Calculated properties

formula	space group	system	method	distance between the Ta-Al neighbours that the load stretches most (at 0% shear strain) [Å]	distance between the Ta-Al neighbours that the load stretches most (at 1.4% shear strain) [Å]	distance between the Ta-Al neighbours that the load stretches most (at 3.5% shear strain) [Å]	distance between the Ta-Al neighbours that the load stretches most (at 7% shear strain) [Å]	distance between the Ta-Al neighbours that the load stretches most (at 10.5% shear strain) [Å]	distance between the Ta-Al neighbours that the load stretches most (at 14% shear strain) [Å]
TaAl3	I4/mmm	D0₂₂, (001)[110] shear, other stress components relaxed	r2SCAN	2.861	2.876	2.901	2.946	2.995	3.049